DFT results

formula	symmetry	system	theory	remark	result
rhenium	P63/mmc	shear displacement of 1/3[1-100] across the (0001) slip plane, 3% out-of-plane compression, with work against the resulting constant stress counted in the energy	LDA on r²SCAN geometries	not checked against measurements	unstable stacking fault energy (relaxed only along the normal) 861 mJ/m²; fault energy after the whole slip (relaxed only along the normal) 258 mJ/m²
gaseous CF2I2	-	name: difluorodiiodomethane	PBE0-D3(BJ)//ωB97X-D3(BJ)	-	vertical ionization energy 9.44 eV
a-Si3N4 surface at coverages of 4.3 nm⁻² for NH2 and 4.3 nm⁻² for NH	-	surface N atom (bonded to H and Si, and to Si of the adsorbate; 0.2 Å below the adsorbate-free surface's top heavy atom) beside reacted SiF4 (split into F3Si (on N) and F (on Si)), adsorbed at an areal density of 0.86/nm²	r²SCAN ΔSCF on r²SCAN+rVV10 geometries	its lab check passed, but had no case like this; one small patch, and a learned potential made the glass; the surface is metastable, as it has a lower form; other products may be lower	core-level N 1s binding energy (from the vacuum level of the adsorbate-free surface, calibrated to one measured line) 402.28 eV; core-level N 1s binding-energy shift (relative to the substrate's own line) 1.26 eV; initial-state part of the N 1s shift (relative to the substrate's own line) 0.53 eV; final-state (screening) part of the N 1s shift (relative to the substrate's own line) 0.73 eV
clean Cu(111) surface after uptake of 1.5 Br atoms/nm²	-	reaction Br(g) → Br(surface), surface unit cell of 0.66 nm²	RPBE//r²SCAN+rVV10	r2SCAN+rVV10 missed its lab check	mean reaction energy (from zero up to this coverage) -2.44 eV
Ne + Tl system (two neutral atoms in free space)	-	lowest electronic state identified	scalar-relativistic r²SCAN	-	highest occupied orbital energy (0.25 Å apart) -2.64 eV; highest occupied orbital energy (0.3 Å apart) -2.48 eV; highest occupied orbital energy (0.35 Å apart) -3.44 eV; highest occupied orbital energy (0.4 Å apart) -4.87 eV; highest occupied orbital energy (0.45 Å apart) -5.34 eV; highest occupied orbital energy (0.5 Å apart) -5.35 eV
interstitial fluorine in amorphous gallium zinc oxide (Ga:Zn = 2:1)	-	fluoride site in the -1 state, F bound to 2 Zn (1.97, 2.01 Å), EF at the CB edge, ref. ½F2	DFT-HSE06	a learned potential made the glass; not checked against measurements; one site in one model	formation energy (charge -1) -3.85 eV
gaseous Si(nPr)Cl3	-	name: trichloro(propyl)silane	ωB97M-V//ωB97X-D3(BJ)	-	Cl 3p share of the extra electron's orbital in the relaxed anion 35 %; Si 3p share of the extra electron's orbital in the relaxed anion 30 %; Si 3s share of the extra electron's orbital in the relaxed anion 25 %; share of the extra electron's orbital in the relaxed anion that lies outside the free atoms' occupied shells 5 %; root-mean-square radius of the extra electron's orbital in the relaxed anion 2.1 Å
the gas-phase dissociative ionization e⁻ + Si(OMe)2(OtBu) → Si(OMe)2⁺ + OtBu + 2 e⁻	-	-	B2GP-PLYP-D3(BJ)//ωB97X-D3(BJ)	not checked against measurements	thermochemical threshold energy at 0 K 11.38 eV
decomposition of adsorbed Ta(NH2)Br3 to adsorbed Ta(NH)Br3 and adsorbed H on the nitrogen-terminated (10-11) face of ε-TaN	-	-	rev-vdW-DF2	this method puts whole depositions too far uphill	reaction energy (each species adsorbed separately) -1.01 eV
gaseous RuCpH(CO)2	-	name: dicarbonyl(cyclopentadienyl)hydridoruthenium	PBE0-D3(BJ)//ωB97X-D3(BJ)	not checked against measurements; the ion is at best metastable; a dipole-bound anion wouldn't show in this basis	adiabatic electron affinity 0.11 eV
aqueous oxidation of the Si-As bond of Si(OH)3-AsH2 (a cluster model of arsenic-doped silicon) by peracetic acid	-	stepwise oxidative pathway, 1 M etchant, 3 added explicit waters	ωB97M-V/C-PCM//B3LYP-D4	this method missed its lab check; B3LYP-D4 and ωB97M-V disagree, so the saddle may be misplaced	Gibbs energy barrier at 25 °C (largest rise from the reactants or any minimum reached first) 90.0 kJ/mol; log10 of the Eyring rate per bond in s⁻¹ (25 °C, 1 mol/L of etchant) -3.0
C	Fd-3m	interstitial Cl, charge +1, no free-carrier scattering, 1e20 defects/cm³	HSE06 (partly with r²SCAN force constants) + T-matrix and Boltzmann transport	the same calculation in r2SCAN missed its lab check on dopants that give free carriers; from a small supercell, whose images affect the defect strongly	reduction of the lattice thermal conductivity at 300 K 78 %; added thermal resistivity at 300 K 1.4 m K/kW